Crystal & Space group & Case & Method & Remark & Result \\
\hline
HF2⁻-induced splitting of Ge(OGeH3)(OH)2-OGeH3 (GeO2 model cluster) at its Ge–O bond under aqueous conditions & - & 3 additional explicit water molecules, 1 M etchant, associative mechanism & ωB97M-V/C-PCM//B3LYP-D4 & this method missed its lab check & ΔG(separated reactants → product complex) at 25 °C -6.9 kJ/mol \\
amorphous In-Zn mixed oxide with a molar In-to-Zn ratio of 1:5 & - & O atom (of those within 4 Å) whose 1s level changes most at an O vacancy holding one H (charge -1; with two electrons trapped on metals) & DFT-r2SCAN & such values missed their lab check; a learned potential made the glass; most sites may ionize in a larger cell; some sites include a lasting rearrangement of the glass; most sites are probably less stable than at charge +1 & size of the quadrupole coupling C_Q of ¹⁷O, mean over the 6 sites where it's bonded to 4 Zn 2.68 MHz \\
Re & P6_3/mmc & free-standing 0.67 nm thick (0001) film, 3 atomic layers thick, [1-100] transport direction, T = 300 K & DFT-r2SCAN & not checked against measurements & Sharvin conductance per unit width 15.6 G₀/nm; ballistic conductance per unit cross-sectional area 1.80 ×10¹⁵ S/m²; ballistic conductance per area normalized to the bulk value 1.62; conductivity normalised by its bulk value at the same constant τ 1.61 \\
Ru(Me-amd)2(CO)2 adsorbed on Ru(0001) precovered with 4.4 C2H5 per nm² & - & 1.59 nm² cell, Me-amd: N,N'-dimethylacetamidinate & rev-vdW-DF2 & this method missed its lab check on clean surfaces; the layer rearranges into a higher form than its reference, and a lower one may exist; the search may have missed a lower arrangement of the layer & adsorption energy (negative values indicate binding) -1.93 eV \\
GaN & P6_3mc & interstitial O at the perfect basal screw dislocation, Burgers vector 1/3⟨11-20⟩, line along ⟨11-20⟩, core structure: shuffle set, in the middle of a six-membered ring, one defect per 12.7 Å of line & DFT-r2SCAN & not checked against measurements & core-site defect level (+1/0) above bulk E_v 0.87 eV; ε(+2/0) − E_VBM in the bulk 1.01 eV; ε(0/-2) − E_VBM in the bulk 2.15 eV \\
amorphous Ga-Zn mixed oxide with a molar Ga-to-Zn ratio of 1:2 & - & Zn atom (bonded to 4 O at 1.88 to 2.21 Å), undefected host, quenched structure no. 5 & DFT-r2SCAN & such values missed their lab check; a learned potential made the glass & electric quadrupole interaction constant C_Q(⁶⁷Zn) 32.2 MHz; asymmetry parameter η of the electric field gradient tensor 0.58 \\
amorphous In-Ga oxide (In:Ga = 1:5) & - & O atom (bonded to 1 In and 3 Ga; to 1 In and 2 Ga without the defect; 3.20 Å from the defect) at interstitial H (charge -1; as a hydroxyl; nearest metals Ga at 2.6 Å, In at 2.7 Å, Ga at 2.8 Å, Ga at 3.1 Å and Ga at 3.2 Å) & HSE06 on r2SCAN geometries & such values missed their lab check; a learned potential made the glass; metals trap two of the electrons, and in HSE06 such forms are almost never as stable as charge +1; includes a lasting rearrangement of the glass & ¹⁷O quadrupolar coupling constant C_Q 3.38 MHz \\
aqueous-phase scission of the tungsten–oxygen bond in WO2(OH)-OWO2OH (a molecular model for WO3) by HF & - & no added explicit waters, c(etchant) = 1 mol dm⁻³, path starting with coordination of the new group to the metal & PBE0-D3(BJ)/SMD//B3LYP-D4 & this method missed its lab check; includes the metal's uptake of water; the metal may hold too few waters; forms with a further bridge, which can be much lower, were left out & ΔG_RC relative to isolated reactants (T = 25 °C) 4.3 kJ/mol; Gibbs energy of activation for TS1 measured from the separated reactants (W-F formation and H transfer, 25 °C) 21.3 kJ/mol; free energy at 25 °C of the intermediate with the bond unbroken and a new non-aqua ligand on the metal centre, relative to the isolated reactants -29.8 kJ/mol; ΔG‡(TS2) with respect to the separated reactants for W–O bond scission at 25 °C 13.7 kJ/mol; ΔG(separated reactants → product complex) at 25 °C 1.4 kJ/mol \\
a single Sn adatom on bare CoSi2(111), ending in a Si-Co-Si trilayer & - & - & transition-state theory on rev-vdW-DF2 with r2SCAN+rVV10's prefactor & the same calculation in r2SCAN+rVV10 missed its lab check on barriers & per-path rate constant for hopping in the lowest-barrier direction at 25 °C 190 s⁻¹; per-path rate constant for hopping in the lowest-barrier direction at 100 °C 19000 s⁻¹; per-path rate constant for hopping in the lowest-barrier direction at 250 °C 3.9e+06 s⁻¹; per-path rate constant for hopping in the lowest-barrier direction at 400 °C 7.3e+07 s⁻¹ \\
interstitial Sb atom in phosphosilicate glass with P/Si ratio 1/8 & - & charge 0 e, most stable site in each amorphous cell, cell-averaged & DFT-r2SCAN & the glass is a bond-switching model & Sb Bader charge 0.98 e; total spin moment M_tot 1.7 Bohr magnetons \\
a bilayer of SnSSe (Se-Sn-S from the bottom) on SnSe2 with its upper layer shifted 1/6 of the cell's long diagonal from AbC CbA stacking & - & sites lettered from the bottom, anions in capitals, strained to a common lattice, AbC AcB is at 1/3 & r2SCAN+rVV10 & not checked against measurements & energy difference relative to the AbC AcB stacking configuration 55.07 meV per unit cell; interlayer distance between facing atomic planes 3.587 Å; dipole potential step (upper vacuum relative to lower vacuum) -294.5 mV \\
4H-SiC & P63mc & Mg on Si's site next to a vacancy of Si, on the quasi-cubic site of Si and the quasi-cubic site of Si, net spin 1 μB at charge -1 and 2 μB at charge -2, in a metastable form at charge -2 & HISS + one-dimensional multiphonon theory with HSE06 coupling & the same atoms are lower as another defect; may be a broken-symmetry spin state; the spin is unsure; the pair isn't bound at some charges; other routes probably dominate; such values missed their lab check badly, and real capture can be far faster & direct nonradiative multiphonon electron capture cross section at T = 300 K, initial charge state -1 1.9e-23 cm² \\
ferroelectric orthorhombic HfO2 & - & defect pair of substitutional scandium on the hafnium site and substitutional titanium on the hafnium site, charge 0, spin 1/2, about C1 symmetry, nucleus: O with 1 Ti at 2.03 Å and 2 Hf at 2.08 to 2.16 Å, 2.56 Å from the atom with the most spin & DFT-HSE06 & a lower, rearranged state exists; the electron may be partly the host's own & isotropic part of the ¹⁷O hyperfine tensor -10.2 MHz; anisotropic part b of the ¹⁷O hyperfine interaction (A∥ = a_iso + 2b) -11.1 MHz; quadrupolar coupling constant χ of oxygen-17 -1.67 MHz; η_Q 0.64; net unpaired spin inside the atomic Voronoi polyhedron 0.064 electrons; atomic s spin population ρ_s (PAW sphere) 0.002 electrons \\
BH2 on Pt(111) & - & - & optB88-vdW//rev-vdW-DF2 & the same calculation in rev-vdW-DF2 missed its lab check; some starts fell apart, so it may be short-lived & energy of formation from BH3(g) and H2(g) -1.83 eV \\
gaseous Ru(NH2)2Cl2 & - & - & PW6B95-D3(BJ)//ωB97X-D3(BJ) & - & S–T gap (E_triplet − E_singlet) 32.4 kJ/mol \\
O vacancy with added N near the SiO2/Si(001) interface (model 3) & - & z = 1.8 Å into amorphous SiO2, with z = 0 at interface 1 & HISS & one site in one model; includes a wider rearrangement of the stack; the defect moves or rebonds away from this site; its depth differs with its charge; not checked against measurements & energy required to remove the N atom to a free neutral atom at fixed defect charge 0 6.61 eV; N binding energy with respect to the isolated atom, Fermi energy at the centre of the Si band gap (positive if binding is favourable) 6.61 eV; dissociation energy to release a free N atom with the Fermi level at the CBM of Si (positive if bound) 6.61 eV \\
ordered Sc0.125Al0.875N & Cm & substitutional bismuth on the scandium site, chemically ordered alloy, elemental reservoirs (Δμ_i = 0 for all species) & DFT-HSE06 & a hybrid suits this metal reservoir poorly; not checked against measurements & defect formation enthalpy with the Fermi energy at midgap 7.65 eV; ground-state defect charge for E_F − E_V = E_g/2 1 e; E_form at the VBM (q = +2) 2.68 eV; E_form at the VBM (q = +1) 4.98 eV; E_form at the VBM (q = 0) 7.86 eV; E_form at the VBM (q = -1) 12.73 eV \\
amorphous 1:4:1 indium-gallium-zinc oxide & - & O atom (bonded to 3 Ga; 3.84 Å from the defect) at interstitial H (charge -1; as H on metal; nearest metals In at 1.7 Å, Ga at 2.6 Å, In at 2.7 Å, Ga at 2.8 Å and Zn at 2.8 Å) & LAK on r2SCAN geometries & such values missed their lab check; a learned potential made the glass; usually not the lowest form at this charge & ¹⁷O quadrupolar coupling constant C_Q 5.36 MHz \\
HI on Rh(111) with 9.9 preadsorbed CO per nm² & - & 1.01 nm² of surface per periodic cell & rev-vdW-DF2 & this method missed its lab check on clean surfaces; the layer rearranges into a higher form than its reference, and a lower one may exist; an adsorbed state may be short-lived & coverage-induced change in adsorption energy from the clean surface (positive if weaker) 0.20 eV \\
otherwise hydrogen-terminated Si(110) surface & - & reaction SnH4(g) → SnH3* + H* (dissociative adsorption) at two top atoms that face each other across a trough (bare Si and bare Si), cell cross-section 1.25 nm² parallel to the surface & r2SCAN+rVV10 & this method missed its lab check on barriers; no saddle was found & ΔE‡ (from the start of the path) 0.00 eV \\
the reaction Ni(iPr-amd)2(g) + 2 SiH4(g) → NiSi2(s) + 2 CH3CH(CH3)NCHCH3(g) + 2 CH3CHCH2(g) + H2(g) + 2 NH3(g) & - & iPr-amd: N,N'-diisopropylacetamidinate & ωB97M(2) with measured sublimation enthalpies and rev-vdW-DF2's formation energy of the solid & the same calculation in ωB97M-V missed its lab check & enthalpy of reaction at 298 K -1.49 eV \\
HfSiO4 & I41/amd & F on O's site next to P on Si's site, charge +1, spin 1/2, about Cs symmetry, nucleus: Hf with 7 O at 2.09 to 2.26 Å and 1 F at 2.22 Å, 3.52 Å from the atom with the most spin & PBEsol on HSE06 geometries & this charge is never the stable one; the isotropic part lacks core polarization & ¹⁷⁷Hf isotropic hyperfine parameter a_iso 17.6 MHz; ¹⁷⁷Hf dipolar HFC A_dip (A∥ = A_iso + 2A_dip) 1.79 MHz \\
MgO & Fm-3m & Al on Mg's site next to B on Mg's site, in its lowest form at each charge & DFT-HSE06 & the supercell may bias an open shell's anisotropy; not checked against measurements & (+2/+1) charge transition level above the VBM at -1.5% hydrostatic volume change 5.393 eV; (+2/+1) charge transition level above the VBM at +1.5% hydrostatic volume change 5.457 eV; thermodynamic transition level +2/+1 above the valence band edge for -2% biaxial strain on (001), in the most stable defect orientation 5.327 eV; thermodynamic transition level +2/+1 above the valence band edge for +2% biaxial strain on (001), in the most stable defect orientation 5.457 eV; ε(+2/+1) − E_VBM for the lowest-energy orientation under [110] uniaxial stress at -1% strain 5.361 eV; ε(+2/+1) − E_VBM for the lowest-energy orientation under [110] uniaxial stress at +1% strain 5.376 eV \\
protolytic ligand substitution of MoI4(g) with (CH3)3CNH2(g) that produces Mo((CH3)3CNH)I3(g) and releases HI(g) & - & - & transition-state theory with Eckart tunneling on ωB97M-V//ωB97X-D3(BJ) & this method missed its lab check on rates & log₁₀[k_∞(100 °C)/(cm³ molec⁻¹ s⁻¹)] -21.0; log₁₀[k_∞(200 °C)/(cm³ molec⁻¹ s⁻¹)] -19.8; log₁₀[k_∞(300 °C)/(cm³ molec⁻¹ s⁻¹)] -18.9; log₁₀[k_∞(400 °C)/(cm³ molec⁻¹ s⁻¹)] -18.3 \\